Crystal, System, Method, Remark, Result
amorphous InGaZnO4, "O atom (neighbours Zn at 1.94 Å (which has 4 O), In at 2.07 Å (6 O), In at 2.18 Å (6 O), In at 2.34 Å (6 O); 3.59 Å from the defect) at an O vacancy (charge +2; the missing O was bonded to 2 Ga and 1 Zn; nearest metals Zn at 1.9 Å, Ga at 2.1 Å, Ga at 2.7 Å, In at 3.6 Å and Ga at 3.8 Å), 1 eV broadening, energy scale calibrated to ZnO's measured peak", LAK with a full core hole on r2SCAN geometries, not checked against measurements; a learned potential made the glass; includes a lasting rearrangement of the glass, O K-edge absorption cross section at the 1st of 4 peaks 0.97 Mb; O K-edge XAS peak cross-section (peak 2 of 4) 0.90 Mb; absolute height of the 3rd of 4 oxygen K-edge absorption peaks 0.67 Mb; absolute height of the 4th of 4 oxygen K-edge XAS peaks 0.38 Mb
decomposition of the MoO adsorbate to Mo and O adatoms on silicon-terminated tetragonal MoSi2(112), -, rev-vdW-DF2, the saddle has no imaginary mode on a rigid slab; a much lower path may exist, length of the breaking Mo-O bond in the transition state 2.21 angstrom; net QTAIM charge on the adsorbate in the transition state -1.16 e; zero-point energy contribution to the forward activation barrier -0.02 eV
wurtzite-structure Al0.67Sc0.33N with 16.7% of its cation sites occupied by La, "(0001) film, -3% biaxial strain, one Al24Sc16La8N48 SQS", r²SCAN, the same calculation in r2SCAN+rVV10 missed its lab check, "ordinary component of the high-frequency dielectric tensor, E ⊥ c 5.82; optical dielectric constant along the c-axis 5.91"
a (110) superlattice of rutile TiO2 and SnO2, "1 and 3 cation planes in turn, stress-free, space group Pm, the ideal rutile cell's axes a ≤ b", LDA, not checked against measurements, "a-axis length 4.697 angstrom; b 4.697 angstrom; lattice constant c 3.130 angstrom; unit-cell volume per formula unit (V/Z) 34.53 Å³; largest deviation of α, β or γ from 90° 0.6 degrees"